Computed values

formula; space group; system; functional; remark; energy of substitution [eV]
ScIn2AlO6; R3; Ti substituting for Sc, 1 in 4; DFT (PBEsol); -; 2.00
Ge1 Sb2 Se2 Te2; R3m, no. 160; Cd-for-Sb substitution (next to 6 Se), 1 in 8; DFT-LDA; doubtful: it includes the strain energy of another functional's geometry; -0.38
GeSiO4; P-421m; Ga substituting for Ge, 1 in 4; PET-OMAD-S+D3(BJ) (machine-learned potential); -; 1.37
As1 In2 N1; P3m1, no. 156; S-for-N substitution, 1 in 9; PBE+D3; doubtful: it includes the strain energy of another functional's geometry; -2.23
Ge3 Ni2 Pt2 Si1; Pm, no. 6; Zn-for-Pt substitution (next to 5 Ge, 4 Ni and 1 Si), 1 in 8; DFT (PBEsol); -; 1.83
Al1 As3 Ni4; P-6m2, no. 187; Hg-for-Al substitution, 1 in 4; DFT (PBE); doubtful: it includes the strain energy of another functional's geometry; 1.77
O3-type NaCrS2; -; Br-for-S substitution, 1 in 14; AM05; doubtful: it includes the strain energy of another functional's geometry; 0.69
PtNiAl3; P3m1; Ga substituting for Ni, 1 in 6; SCAN; doubtful: it includes the strain energy of another functional's geometry; 1.75
Al2 C1 S1; R3m, no. 160; P-for-C substitution, under -2% of biaxial strain in the (0001) plane (on the ordered crystal's own axes), 1 in 7; PET-OMat-S (machine-learned potential); -; -0.39
Si2GeSn; P-4m2; As substituting for Sn, 1 in 8; DFT-LDA; doubtful: it includes the strain energy of another functional's geometry; 0.29
Ba2 Cu1 Hg1 O4; P4/mmm, no. 123; Ag-for-Hg substitution, 1 in 4; DFT-LDA; -; 0.55
Ca4 Ge1 Si1; P4/mmm, no. 123; P-for-Ge substitution, 1 in 4; DFT (PBE); doubtful: it includes the strain energy of another functional's geometry; -0.76
As2 Mo1 Nb1; P-3m1, no. 164; Sn-for-As substitution (site 2 of 2), 1 in 16; DFT (PBEsol); -; 1.41
CaGe2; P63mc; In substituting for Ge (site 2 of 2), 1 in 16; DFT (PBE); doubtful: it includes the strain energy of another functional's geometry; 0.32
C15 ZrMo2; -; Hf-for-Zr substitution, 1 in 8; DFT (PBEsol); -; -0.10
Hf1 S4 Si4 Zr3; I4mm, no. 107; Cl-for-S substitution (next to 5 Zr), 1 in 8; DFT (PBEsol); -; 0.89
Cd2GeSiO6; R3; Ga substituting for Si, 1 in 4; r2SCAN+D3(BJ); -; 4.61
Si3 Sn1; R3m, no. 160; Al-for-Si substitution (next to 4 Si), 1 in 21; DFT (PBEsol); doubtful: it includes the strain energy of another functional's geometry; 0.24
S7 Sn4 Te1; R3m, no. 160; Bi-for-Sn substitution (next to 6 S), 1 in 8; revPBE+D3(BJ); doubtful: it includes the strain energy of another functional's geometry; 1.26
C1 Mg3 Te1; Pm-3m, no. 221; Bi-for-Te substitution, 1 in 8; PET-MAD-S 1.6 (machine-learned potential); -; 1.41
Al4 As1 Sb3; P-43m, no. 215; Ge-for-Sb substitution, 1 in 12; DFT-LDA; doubtful: it includes the strain energy of another functional's geometry; 0.81
Al3 In1 O6; R3, no. 146; Ce-for-Al substitution (site 3 of 3), 1 in 12; PET-OMat-S (machine-learned potential); -; 1.71
Hf3 O8 Sn1; Immm, no. 71; Al-for-Hf substitution (site 1 of 2), 1 in 6; SevenNet-l3i5 (machine-learned potential); -; 4.39
CdGa2GeN4; I-4; Hg substituting for Cd, under +1.5% of biaxial strain in the (001) plane, 1 in 4; AM05; doubtful: it includes the strain energy of another functional's geometry; 0.63